Within RPBE//rev-vdW-DF2, NH3(ads) → NH2(ads) + H(ads) on Rh(211) with 1.7 nm⁻² of preadsorbed hexafluoroacetylacetonate (1.78 nm² cell, hfac: hexafluoroacetylacetonate) (remark: not checked against measurements; the layer has a lower arrangement that the search missed; the search may have missed a lower arrangement of the layer) is found to have a reaction energy with each species adsorbed separately of 0.01 eV.